Relaxed structures from a DFT study of these cases:
- a Ga vacancy with added 2 H near the interface of Si3N4 on the polar faces of Al0.25Ga0.75N
- a Ga vacancy near the interface of Si3N4 on the polar faces of Al0.25Ga0.75N

They can include metastable forms and reference structures, such as a clean host or a free molecule. Learned potentials proposed many of the starting structures, and made any amorphous part.

A periodic cell (Al20Ga54H23N146Si50, charge +1), relaxed in r2SCAN:
293
Lattice="11.4786 0 0 -0.4415 11.4701 0 -0.3003 -0.2072 23.7841" pbc="T T T"
H 7.256 10.328 0.014
N 10.195 1.202 0.467
N 0.039 6.631 0.535
N 9.171 4.407 0.674
N 6.985 1.981 0.773
N 3.829 2.716 0.831
N 0.747 3.522 0.833
N 6.085 5.027 0.762
N 2.124 8.899 0.825
N 10.558 9.681 0.807
N 4.3 11.083 0.774
N 1.635 0.42 0.941
N 8.299 7.37 0.91
N 5.237 8.043 0.896
N 3.095 5.803 0.952
N 7.462 10.426 0.997
Ga 8.735 2.498 1.239
Al 0.396 1.682 1.35
Ga 10.133 7.86 1.325
Al 9.245 10.968 1.305
Ga 6.532 0.281 1.424
Ga 3.362 0.895 1.44
Ga 5.686 3.189 1.398
Ga 10.946 4.87 1.395
Ga 7.832 5.571 1.439
Al 4.77 6.273 1.444
Ga 1.782 7.058 1.369
Al 0.835 10.183 1.401
Ga 2.571 4.086 1.457
Ga 6.981 8.634 1.529
Ga 3.898 9.332 1.49
N 8.785 2.514 3.243
N 9.224 10.937 3.222
N 0.358 1.752 3.26
N 10.963 4.838 3.302
N 10.101 7.839 3.283
N 0.859 10.076 3.307
N 6.52 0.208 3.367
N 3.485 0.953 3.379
N 5.658 3.318 3.353
N 2.575 4.057 3.399
N 7.82 5.542 3.358
N 4.819 6.327 3.362
N 1.739 7.11 3.356
N 6.94 8.613 3.436
N 3.893 9.322 3.412
Ga 1.68 0.441 3.925
Ga 10.095 1.243 3.93
Ga 6.994 2.012 3.932
Ga 9.198 4.284 3.945
Al 3.041 5.828 3.927
Ga 10.548 9.649 3.919
Ga 3.9 2.75 3.989
Ga 0.803 3.512 3.962
Al 6.083 5.053 3.969
Ga -0.029 6.6 3.972
Ga 8.322 7.34 3.956
Al 5.21 8.081 4.008
Al 2.134 8.858 3.992
Ga 7.448 10.433 3.956
Ga 4.338 11.142 4.036
N 3 5.84 5.847
N 1.687 0.457 5.884
N 10.097 1.232 5.88
N 6.985 1.956 5.902
N 3.892 2.746 5.929
N 0.779 3.536 5.915
N 9.252 4.298 5.894
N 6.102 5.039 5.854
N -0.021 6.543 5.918
N 8.323 7.353 5.889
N 5.188 8.129 5.888
N 2.161 8.844 5.885
N 10.533 9.644 5.873
N 7.416 10.456 5.907
N 4.362 11.128 5.986
Al 6.541 0.211 6.529
Ga 8.76 2.498 6.508
Ga 5.665 3.256 6.532
Ga 2.571 4.049 6.523
Al 10.986 4.791 6.511
Ga 7.87 5.553 6.485
Ga 4.774 6.321 6.515
Al 1.725 7.096 6.486
Ga 10.112 7.85 6.456
Ga 6.974 8.645 6.491
Al 3.882 9.363 6.529
Ga 9.211 10.917 6.496
Ga 3.44 0.958 6.573
Ga 0.387 1.729 6.558
Ga 0.828 10.139 6.589
N 6.538 0.215 8.436
N 11 4.77 8.411
N 7.827 5.551 8.425
N 1.737 7.094 8.378
N 10.086 7.766 8.388
N 6.95 8.629 8.44
N 3.931 9.323 8.418
N 9.152 10.989 8.446
N 3.425 1.016 8.536
N 0.421 1.698 8.534
N 8.755 2.511 8.453
N 5.634 3.286 8.494
N 2.618 4.013 8.487
N 4.836 6.317 8.476
N 0.928 10.212 8.493
H 10.406 8.671 8.733
H 9.908 10.407 8.81
Ga 9.202 4.314 9.021
Al 6.11 5.032 9.043
Ga 0 6.56 9.017
Ga 8.288 7.351 9.007
Al 5.222 8.095 9.026
Ga 10.097 1.273 9.121
Ga 6.981 1.998 9.089
Al 3.901 2.761 9.102
Ga 0.854 3.506 9.128
Ga 3.03 5.822 9.086
Ga 2.119 8.882 9.117
Ga 7.413 10.406 9.095
Ga 4.299 11.133 9.055
Al 1.705 0.422 9.178
N 6.145 5.017 10.942
N -0.009 6.661 10.939
N 8.36 7.404 10.912
N 5.224 8.096 10.918
N 3.914 2.783 11.013
N 9.203 4.324 10.951
N 2.976 5.855 11.046
N 7.455 10.423 11.049
N 4.274 11.058 11.007
N 1.71 0.475 11.126
N 10.076 1.311 11.062
N 7.045 1.987 11.066
N 0.827 3.509 11.135
N 2.182 8.823 11.097
Ga 10.975 4.881 11.515
Ga 4.798 6.284 11.548
Ga 6.48 0.168 11.581
Al 8.79 2.588 11.581
Ga 5.687 3.245 11.626
Ga 7.879 5.639 11.562
Ga 10.118 7.943 11.562
Ga 6.995 8.614 11.559
Al 3.932 9.274 11.599
N 10.569 9.798 11.594
Ga 3.502 0.981 11.692
Al 0.361 1.718 11.662
Al 1.678 7.094 11.669
Ga 2.61 4.071 11.769
Ga 9.147 11.048 11.809
Ga 0.954 10.14 11.911
H 0.221 1.551 13.244
H 3.879 1.18 13.306
N 6.096 -0.022 13.411
N 8.925 2.959 13.392
N 10.803 5.196 13.449
N 8.086 5.791 13.495
N 5.029 6.109 13.457
N 9.984 7.747 13.468
N 6.979 8.294 13.45
N 1.404 7.158 13.556
N 4.068 8.687 13.562
N 5.576 3.157 13.721
N 2.963 4.291 13.673
N 9.006 0.025 13.829
H -0.015 4.516 13.859
Si 9.155 4.57 13.936
H 4.273 9.625 13.946
N 1.625 9.843 13.853
H 6.551 3.381 13.952
Si 8.38 7.436 14.017
Si 5.492 7.631 14.047
Si -0.195 6.821 14.124
Si 4.583 4.655 14.22
H 0.444 2.657 14.299
Si 2.4 8.352 14.327
Si 5.544 1.324 14.39
H 9.314 10.995 14.359
Si 6.945 11.198 14.493
Si 8.809 1.736 14.574
N 0.546 3.397 15.011
N 7.215 1.398 15.125
Si 2.158 3.922 15.138
Si 0.9 10.604 15.124
N 1.512 0.812 15.374
N 10.67 10.642 15.538
N 9.203 4.34 15.605
N 3.348 2.756 15.713
N 8.471 7.883 15.713
N 4.635 0.464 15.76
N 10.077 1.846 15.774
N 5.694 7.658 15.76
N 6.577 10.185 15.793
N -0.381 6.797 15.873
Si 10.607 3.462 16.035
N 4.718 4.838 15.951
N 2.815 8.044 16.019
Si -0.12 0.808 16.132
Si 3.009 1.179 16.136
H 9.045 5.133 16.213
N 1.951 5.271 16.256
Si 7.035 8.602 16.302
Si 4.544 3.349 16.842
Si 9.807 7.596 16.755
Si 4.38 7.931 16.76
N 1.286 10.032 16.768
Si 5.262 10.879 16.778
H 6.407 2.05 16.909
Si 0.494 5.756 17.017
Si 3.45 5.403 17.061
Si -0.367 10.206 17.162
N 4.24 9.583 17.385
N 11.072 4.214 17.474
Si 2.506 9.167 17.466
N 5.686 2.352 17.573
H 6.812 6.048 17.689
N 2.585 1.361 17.784
N 10.302 8.92 17.802
N -0.151 0.325 17.862
N 9.398 6.441 17.943
N 6.848 0.125 18.033
N 3.491 4.005 18.05
N 4.064 6.705 17.96
N 7.082 8.772 18.013
H 1.987 0.64 18.164
H 8.737 2.145 18.518
N 0.605 6.75 18.45
Si 7.927 5.996 18.649
Si 7.368 10.365 18.74
Si 2.668 2.735 18.796
Si 10.059 3.888 18.914
Si 5.91 1.278 19.014
N 9.639 2.21 18.984
N 8.356 4.433 19.198
Si 10.564 6.519 19.232
N 2.108 8.847 19.196
Si 10.356 0.689 19.281
N 8.975 10.675 19.363
Si 10.107 9.302 19.504
Si 6.502 8.13 19.579
Si 4.278 6.282 19.685
N 4.976 -0.064 19.811
N 1.298 3.031 19.826
Si 1.606 7.27 19.805
N 10.934 4.983 19.934
N 3.817 2.302 19.97
N 5.424 4.905 20.015
N 2.566 5.86 20.131
N 7.498 6.865 20.103
N 4.894 7.927 20.131
N 6.4 2.482 20.225
N 9.897 7.775 20.178
N 6.638 9.759 20.178
Si 7.111 4.048 20.295
N 2.139 0.322 20.357
Si 1.716 10.067 20.438
Si 1.131 4.656 20.475
N -0.029 9.89 20.457
Si 3.771 0.743 20.65
Si 4.893 3.373 20.61
Si 4.78 9.74 20.664
Si 1.123 1.595 20.909
N 10.984 0.936 20.997
H -0.389 10.705 20.973
Si 8.691 7.375 21.329
N 0.703 7.37 21.416
H 0.167 8.238 21.38
N 3.134 9.881 21.532
Si 7.259 10.099 21.777
N 8.362 0.288 22.012
N 7.345 4.324 22.032
N 0.777 4.83 22.186
N 9.546 6.028 22.212
N 8.204 8.75 22.178
N 4.069 0.945 22.327
N 4.501 3.651 22.264
N 5.527 10.151 22.264
H 7.559 0.831 22.353
Si 9.802 1.258 22.375
N 1.663 2.294 22.395
N 10.107 3.039 22.371
H 5.467 6.142 22.389
Si -0.165 6.242 22.504
Si 8.955 4.404 22.687
Si 5.761 4.752 22.795
Si 4.046 10.832 22.812
Si 3.421 2.414 22.897
Si 0.366 3.349 22.895
H 1.902 8.671 23.588
H 10.201 9.449 23.567
H 7.94 7.321 23.684
H 4.965 7.896 23.659

A periodic cell (Al20Ga54H23N146Si50, charge +1), relaxed in r2SCAN:
293
Lattice="11.4786 0 0 -0.4415 11.4701 0 -0.3003 -0.2072 23.7841" pbc="T T T"
H 7.257 10.323 0.01
N 10.197 1.2 0.466
N 0.04 6.63 0.535
N 9.174 4.405 0.675
N 6.989 1.98 0.781
N 3.831 2.716 0.832
N 0.748 3.521 0.834
N 6.087 5.025 0.763
N 2.126 8.898 0.826
N 10.562 9.68 0.806
N 4.302 11.082 0.774
N 1.637 0.419 0.944
N 3.097 5.802 0.95
N 8.3 7.367 0.909
N 5.239 8.041 0.894
N 7.464 10.423 0.993
Ga 8.742 2.497 1.24
Ga 10.134 7.858 1.323
Al 9.247 10.965 1.301
Ga 6.536 0.276 1.423
Ga 3.365 0.895 1.437
Al 0.398 1.681 1.35
Ga 5.687 3.189 1.399
Ga 10.948 4.87 1.396
Ga 7.834 5.568 1.44
Al 4.769 6.271 1.444
Ga 1.784 7.054 1.368
Al 0.837 10.182 1.402
Ga 2.573 4.087 1.457
Ga 6.983 8.632 1.527
Ga 3.902 9.33 1.487
N 8.789 2.508 3.244
N 9.227 10.934 3.216
N 0.359 1.751 3.26
N 10.963 4.838 3.304
N 10.1 7.837 3.281
N 0.861 10.076 3.311
N 6.527 0.205 3.366
N 3.491 0.953 3.378
N 5.662 3.315 3.353
N 2.576 4.056 3.4
N 7.821 5.537 3.358
N 4.82 6.325 3.362
N 1.739 7.109 3.358
N 6.942 8.61 3.433
N 3.897 9.32 3.41
Ga 1.684 0.446 3.914
Ga 10.098 1.234 3.937
Ga 6.999 2.008 3.935
Ga 9.2 4.279 3.947
Al 3.042 5.827 3.926
Ga 10.543 9.648 3.915
Ga 3.903 2.751 3.987
Ga 0.803 3.512 3.964
Al 6.084 5.051 3.968
Ga -0.031 6.6 3.973
Ga 8.32 7.336 3.954
Al 5.214 8.077 4.006
Al 2.139 8.855 3.984
Ga 7.456 10.429 3.961
Ga 4.346 11.141 4.032
N 2.997 5.842 5.848
N 1.697 0.461 5.881
N 10.103 1.22 5.882
N 6.991 1.952 5.903
N 3.895 2.749 5.928
N 0.778 3.537 5.917
N 9.253 4.291 5.896
N 6.1 5.036 5.853
N -0.025 6.546 5.921
N 8.318 7.346 5.884
N 5.186 8.126 5.886
N 2.165 8.849 5.884
N 10.538 9.639 5.869
N 7.422 10.446 5.904
N 4.37 11.127 5.982
Al 6.555 0.204 6.534
Ga 8.77 2.484 6.519
Ga 5.672 3.252 6.532
Ga 2.57 4.049 6.521
Al 10.983 4.793 6.513
Ga 7.869 5.545 6.484
Ga 4.774 6.318 6.514
Al 1.72 7.096 6.483
Ga 10.101 7.85 6.455
Ga 6.974 8.643 6.494
Al 3.892 9.364 6.52
Ga 0.831 10.144 6.509
Ga 3.456 0.962 6.561
Ga 0.383 1.73 6.559
Ga 9.214 10.905 6.566
N 6.531 0.209 8.438
N 10.993 4.792 8.413
N 7.815 5.532 8.423
N 1.725 7.104 8.379
N 10.048 7.778 8.386
N 6.935 8.624 8.44
N 3.915 9.331 8.414
N 3.432 1.011 8.527
N 0.423 1.702 8.532
N 8.768 2.5 8.46
N 5.633 3.279 8.492
N 2.612 4.011 8.486
N 4.825 6.317 8.477
N 0.936 10.229 8.482
N 9.17 10.945 8.462
H 10.158 8.738 8.721
H -0.009 10.045 8.827
Ga 9.201 4.302 9.023
Al 6.101 5.025 9.043
Ga -0.025 6.59 9.021
Ga 8.257 7.331 9.001
Al 5.218 8.097 9.025
Ga 10.095 1.181 9.116
Ga 6.991 1.988 9.084
Al 3.904 2.762 9.099
Ga 0.839 3.515 9.126
Ga 3.022 5.817 9.087
Ga 2.164 8.852 9.13
Ga 7.469 10.408 9.084
Ga 4.316 11.137 9.064
Al 1.736 0.493 9.184
N 6.136 5.013 10.943
N -0.016 6.666 10.941
N 8.349 7.399 10.908
N 5.213 8.096 10.917
N 3.907 2.779 11.008
N 9.198 4.324 10.953
N 2.967 5.856 11.045
N 4.268 11.057 11.011
N 1.701 0.473 11.109
N 10.075 1.307 11.062
N 7.043 1.986 11.064
N 0.822 3.511 11.133
N 2.175 8.827 11.095
N 7.444 10.42 11.053
Ga 10.969 4.883 11.513
Ga 4.792 6.283 11.548
Ga 6.478 0.168 11.583
Al 8.791 2.583 11.575
Ga 5.681 3.238 11.62
Ga 7.872 5.635 11.562
Ga 10.104 7.943 11.56
Ga 6.989 8.616 11.554
Al 3.93 9.278 11.606
N 10.568 9.794 11.6
Ga 3.492 0.979 11.708
Al 0.352 1.718 11.658
Al 1.669 7.092 11.673
Ga 2.606 4.067 11.768
Ga 9.142 11.041 11.786
Ga 0.948 10.146 11.926
H 0.24 1.546 13.241
H 3.787 1.159 13.299
N 6.094 0.004 13.419
N 8.926 2.956 13.39
N 10.801 5.197 13.447
N 6.974 8.292 13.448
N 8.081 5.788 13.495
N 5.025 6.108 13.457
N 9.978 7.745 13.467
N 1.4 7.161 13.557
N 4.065 8.688 13.563
N 5.574 3.151 13.728
N 2.962 4.293 13.671
N 9.006 0.026 13.829
H 6.551 3.384 13.944
H -0.016 4.517 13.857
Si 9.154 4.568 13.934
N 1.624 9.845 13.854
Si 8.375 7.434 14.016
Si 5.49 7.63 14.047
H 4.269 9.625 13.952
Si -0.2 6.821 14.123
Si 4.58 4.655 14.222
H 0.447 2.658 14.298
Si 2.397 8.352 14.33
Si 5.581 1.341 14.423
H 9.315 10.992 14.351
Si 6.949 11.199 14.494
Si 8.821 1.733 14.573
N 0.547 3.4 15.008
N 7.233 1.401 15.144
Si 2.158 3.924 15.137
Si 0.902 10.607 15.127
N 1.516 0.814 15.377
N 10.673 10.645 15.539
N 9.204 4.339 15.604
N 3.349 2.763 15.716
N 8.469 7.883 15.712
N 4.644 0.477 15.766
N 10.085 1.847 15.775
N 5.692 7.659 15.76
N 6.576 10.186 15.791
N -0.383 6.798 15.872
Si 10.61 3.465 16.034
N 4.718 4.843 15.952
N 2.813 8.045 16.02
Si -0.115 0.81 16.135
Si 3.015 1.185 16.136
H 9.045 5.133 16.21
N 1.95 5.273 16.255
Si 7.033 8.603 16.302
Si 4.545 3.355 16.847
Si 9.806 7.597 16.754
Si 4.379 7.934 16.76
N 1.287 10.033 16.768
Si 5.264 10.88 16.78
H 6.417 2.065 16.92
Si 0.493 5.759 17.016
Si 3.448 5.407 17.062
Si -0.366 10.207 17.163
N 4.24 9.586 17.384
N 11.073 4.216 17.474
Si 2.507 9.169 17.467
N 5.691 2.363 17.579
H 6.812 6.049 17.69
N 2.588 1.364 17.785
N 10.302 8.921 17.801
N -0.149 0.325 17.864
N 9.398 6.442 17.942
N 6.85 0.128 18.034
N 4.063 6.708 17.961
N 7.081 8.774 18.012
N 3.491 4.01 18.052
H 1.989 0.643 18.162
N 0.605 6.752 18.45
H 8.74 2.145 18.513
Si 7.926 5.997 18.649
Si 7.369 10.367 18.74
Si 2.668 2.738 18.797
Si 10.059 3.89 18.913
Si 5.912 1.28 19.016
N 9.64 2.211 18.983
N 8.356 4.434 19.198
Si 10.564 6.52 19.231
N 2.109 8.849 19.197
Si 10.357 0.69 19.282
N 8.976 10.676 19.362
Si 10.107 9.303 19.504
Si 6.502 8.131 19.579
Si 4.278 6.284 19.685
N 4.977 -0.062 19.81
N 1.298 3.032 19.826
Si 1.606 7.271 19.805
N 10.934 4.984 19.934
N 3.816 2.305 19.972
N 5.425 4.907 20.016
N 2.566 5.862 20.131
N 7.498 6.866 20.103
N 4.894 7.929 20.131
N 6.401 2.482 20.229
N 9.898 7.776 20.177
N 6.638 9.76 20.177
Si 7.112 4.049 20.296
N 2.14 0.324 20.358
Si 1.716 10.069 20.439
Si 1.131 4.658 20.475
N -0.029 9.892 20.457
Si 3.772 0.745 20.65
Si 4.894 3.375 20.612
Si 4.781 9.741 20.663
Si 1.124 1.597 20.909
N 10.985 0.937 20.997
H -0.388 10.707 20.973
Si 8.692 7.377 21.329
N 0.704 7.371 21.418
H 0.166 8.238 21.38
N 3.135 9.883 21.532
Si 7.26 10.1 21.776
N 8.363 0.29 22.009
N 7.346 4.325 22.033
N 0.777 4.831 22.186
N 9.547 6.029 22.212
N 8.206 8.752 22.177
H 7.558 0.836 22.338
N 4.071 0.947 22.328
N 4.503 3.652 22.266
N 5.528 10.153 22.263
Si 9.803 1.259 22.374
N 1.665 2.295 22.396
N 10.108 3.039 22.371
H 5.469 6.143 22.391
Si -0.164 6.243 22.504
Si 8.956 4.405 22.687
Si 5.763 4.753 22.796
Si 4.048 10.833 22.812
Si 3.421 2.415 22.897
Si 0.367 3.35 22.896
H 1.902 8.67 23.589
H 10.206 9.446 23.566
H 7.941 7.315 23.682
H 4.966 7.893 23.658

A periodic cell (Al20Ga54H23N146Si50, charge +3), relaxed in r2SCAN:
293
Lattice="11.4786 0 0 -0.4415 11.4701 0 -0.3003 -0.2072 23.7841" pbc="T T T"
H 7.29 10.348 0.016
N 10.193 1.198 0.472
N 0.033 6.63 0.538
N 9.168 4.402 0.667
N 6.981 1.98 0.773
N 3.827 2.713 0.828
N 0.745 3.517 0.831
N 6.081 5.023 0.755
N 2.114 8.902 0.843
N 10.556 9.679 0.834
N 4.295 11.081 0.772
N 8.298 7.364 0.913
N 5.23 8.041 0.882
N 1.632 0.411 0.976
N 3.089 5.798 0.956
N 7.466 10.43 1.006
Ga 8.734 2.498 1.232
Ga 10.128 7.852 1.327
Al 9.244 10.969 1.317
Ga 6.526 0.278 1.418
Ga 3.368 0.895 1.441
Al 0.391 1.685 1.351
Ga 5.681 3.189 1.395
Ga 10.941 4.861 1.389
Ga 7.828 5.562 1.431
Al 4.772 6.272 1.438
Ga 1.776 7.056 1.365
Al 0.827 10.175 1.43
Ga 2.566 4.075 1.457
Ga 6.973 8.633 1.51
Ga 3.899 9.331 1.487
N 8.778 2.51 3.235
N 0.356 1.751 3.261
N 5.655 3.312 3.347
N 10.957 4.829 3.294
N 7.813 5.53 3.346
N 10.093 7.832 3.307
N 9.222 10.927 3.255
N 6.513 0.211 3.359
N 3.481 0.951 3.38
N 2.573 4.056 3.396
N 4.814 6.323 3.354
N 1.741 7.106 3.351
N 6.929 8.61 3.417
N 3.888 9.321 3.409
N 0.831 10.069 3.362
Ga 1.679 0.457 3.924
Ga 10.092 1.257 3.924
Ga 6.99 2.01 3.934
Ga 9.193 4.282 3.942
Al 3.044 5.822 3.929
Ga 8.292 7.326 3.936
Ga 10.516 9.63 3.891
Ga 7.423 10.424 3.945
Ga 3.901 2.75 3.988
Ga 0.802 3.512 3.964
Al 6.077 5.047 3.963
Ga -0.02 6.58 3.956
Al 5.206 8.075 4.002
Al 2.142 8.845 3.991
Ga 4.335 11.141 4.033
N 6.093 5.031 5.847
N 3.004 5.837 5.847
N 1.702 0.469 5.888
N 10.103 1.273 5.864
N 6.989 1.955 5.902
N 3.896 2.748 5.927
N 0.79 3.522 5.915
N 9.254 4.308 5.892
N 0.012 6.502 5.89
N 8.287 7.334 5.856
N 5.192 8.123 5.881
N 2.18 8.838 5.887
N 7.386 10.451 5.884
N 10.544 9.647 6.037
N 4.358 11.127 5.983
Al 6.529 0.215 6.535
Ga 8.755 2.522 6.52
Ga 5.667 3.255 6.537
Ga 2.576 4.048 6.528
Al 10.997 4.765 6.519
Ga 7.848 5.537 6.492
Ga 4.777 6.316 6.518
Al 1.735 7.084 6.494
Ga 10.068 7.641 6.472
Ga 6.973 8.641 6.498
Al 3.91 9.357 6.527
Ga 0.932 10.166 6.537
Ga 9.093 11.044 6.526
Ga 3.462 0.973 6.573
Ga 0.391 1.732 6.574
H 10.347 9.517 7.056
N 10.068 7.742 8.338
N 6.529 0.213 8.438
N 11.012 4.774 8.414
N 7.816 5.538 8.424
N 1.739 7.097 8.38
N 6.945 8.627 8.436
N 3.928 9.328 8.418
N 9.121 11.007 8.414
N 3.427 1.004 8.538
N 0.43 1.696 8.541
N 8.769 2.508 8.46
N 5.635 3.279 8.496
N 2.621 4.006 8.49
N 4.831 6.315 8.478
N 0.942 10.213 8.502
H 0.007 9.923 8.809
Ga 9.212 4.321 9.02
Al 6.108 5.029 9.047
Ga -0.036 6.621 9.007
Ga 8.33 7.372 8.982
Al 5.233 8.09 9.027
Ga 10.106 1.206 9.13
Ga 6.993 1.992 9.087
Al 3.908 2.758 9.107
Ga 0.852 3.513 9.137
Ga 3.029 5.813 9.09
Ga 2.18 8.838 9.138
Ga 7.46 10.401 9.086
Ga 4.316 11.132 9.07
Al 1.732 0.478 9.206
N 9.209 4.328 10.949
N 6.146 5.015 10.946
N -0.003 6.668 10.935
N 8.357 7.408 10.898
N 5.222 8.096 10.919
N 3.915 2.777 11.018
N 2.979 5.854 11.05
N 7.458 10.423 11.05
N 4.275 11.057 11.017
N 1.709 0.472 11.134
N 10.083 1.305 11.069
N 7.05 1.987 11.065
N 0.831 3.509 11.142
N 2.183 8.827 11.104
Ga 10.98 4.889 11.504
Ga 7.884 5.645 11.542
Ga 4.803 6.284 11.546
Ga 10.113 7.943 11.515
Ga 6.998 8.616 11.546
Ga 6.489 0.169 11.575
Al 8.796 2.59 11.574
Ga 5.693 3.243 11.621
Al 3.94 9.275 11.608
Ga 3.509 0.981 11.709
Al 0.358 1.722 11.675
Al 1.679 7.091 11.669
N 10.572 9.796 11.695
Ga 2.614 4.07 11.768
Ga 9.137 11.051 11.818
Ga 0.969 10.144 11.951
H 3.864 1.18 13.316
H 0.229 1.552 13.257
N 6.105 -0.002 13.412
N 8.925 2.967 13.388
N 10.808 5.203 13.443
N 9.983 7.739 13.439
N 6.978 8.308 13.447
N 8.103 5.812 13.484
N 5.045 6.109 13.459
N 1.411 7.162 13.558
N 4.072 8.688 13.566
N 5.582 3.158 13.729
N 2.974 4.302 13.68
N 9.009 0.032 13.832
H 6.559 3.382 13.949
H -0.009 4.522 13.851
Si 9.164 4.577 13.93
N 1.637 9.847 13.864
Si 8.376 7.457 14.012
Si 5.498 7.638 14.048
H 4.276 9.626 13.955
Si -0.188 6.821 14.119
Si 4.598 4.658 14.226
H 0.448 2.666 14.299
Si 2.408 8.352 14.329
Si 5.56 1.34 14.395
H 9.32 11.002 14.357
Si 6.953 11.201 14.495
Si 8.818 1.743 14.57
N 0.547 3.408 15.01
N 7.223 1.403 15.128
Si 2.155 3.935 15.142
Si 0.901 10.607 15.129
N 1.514 0.815 15.374
N 10.671 10.646 15.538
N 9.205 4.35 15.6
N 3.341 2.77 15.718
N 8.479 7.9 15.706
N 4.643 0.482 15.762
N 10.08 1.854 15.774
N 5.701 7.66 15.762
N 6.576 10.19 15.791
N -0.378 6.806 15.868
Si 10.607 3.471 16.033
N 4.726 4.843 15.957
N 2.822 8.044 16.023
Si -0.121 0.814 16.131
Si 3.009 1.186 16.131
H 9.044 5.144 16.206
N 1.956 5.281 16.264
Si 7.038 8.608 16.301
Si 4.547 3.356 16.842
Si 9.811 7.604 16.752
Si 4.388 7.933 16.764
N 1.285 10.032 16.769
Si 5.268 10.888 16.775
H 6.418 2.062 16.921
Si 0.491 5.763 17.016
Si 3.457 5.412 17.065
Si -0.368 10.211 17.163
N 4.236 9.592 17.375
N 11.073 4.222 17.474
Si 2.504 9.17 17.469
N 5.678 2.344 17.573
H 6.812 6.051 17.686
N 2.584 1.363 17.781
N 10.303 8.924 17.803
N -0.148 0.33 17.863
N 9.402 6.451 17.943
N 6.848 0.127 18.033
N 4.069 6.712 17.965
N 7.081 8.775 18.012
H 1.956 0.656 18.14
N 3.495 4.009 18.052
H 8.74 2.148 18.514
N 0.605 6.755 18.451
Si 7.93 5.997 18.641
Si 7.369 10.369 18.741
Si 2.667 2.734 18.796
Si 10.06 3.889 18.912
Si 5.905 1.272 19.015
N 9.639 2.214 18.985
N 8.36 4.438 19.195
Si 10.567 6.52 19.233
N 2.113 8.848 19.197
Si 10.357 0.694 19.28
N 8.975 10.68 19.362
Si 10.104 9.31 19.5
Si 6.503 8.136 19.575
Si 4.28 6.287 19.688
N 4.977 -0.072 19.811
N 1.305 3.031 19.831
Si 1.608 7.27 19.802
N 10.94 4.985 19.934
N 3.827 2.295 19.957
N 5.428 4.908 20.01
N 2.569 5.863 20.133
N 7.506 6.872 20.099
N 4.898 7.928 20.134
N 6.4 2.486 20.211
N 9.89 7.78 20.179
N 6.64 9.76 20.178
Si 7.116 4.052 20.291
N 2.138 0.321 20.352
Si 1.716 10.066 20.438
Si 1.137 4.657 20.478
N -0.031 9.886 20.46
Si 3.769 0.739 20.645
Si 4.892 3.375 20.606
Si 4.781 9.733 20.668
Si 1.121 1.591 20.909
N 10.983 0.932 20.997
H -0.394 10.696 20.982
Si 8.688 7.374 21.34
N 0.686 7.366 21.406
H 0.164 8.243 21.38
N 3.131 9.878 21.533
Si 7.256 10.1 21.778
N 8.359 0.288 22.012
N 7.343 4.32 22.026
N 0.776 4.83 22.188
N 9.544 6.025 22.211
N 8.2 8.749 22.186
N 4.069 0.944 22.322
N 4.499 3.648 22.258
N 5.526 10.15 22.265
H 7.557 0.831 22.355
Si 9.801 1.255 22.372
N 1.661 2.286 22.397
N 10.107 3.034 22.368
H 5.465 6.14 22.382
Si -0.171 6.239 22.505
Si 8.953 4.398 22.683
Si 5.759 4.751 22.79
Si 4.045 10.83 22.811
Si 3.418 2.411 22.894
Si 0.363 3.345 22.893
H 4.951 7.894 23.645
H 1.88 8.694 23.604
H 10.209 9.453 23.593
H 7.949 7.313 23.686
